First-principles data

With r²SCAN, we obtain for Si (100) covered by BaSi, with segregated As a γ$_{int}$ of 0.10 J/m2.